Computed values

Calculations on Cs4CuAgAs2 (C2/m) with DFT-HSE06 yield an average nearest-neighbor distance around Ag (CN = 2) of 2.540 Å and an average nearest-neighbor distance around Cu (CN = 2) of 2.356 Å.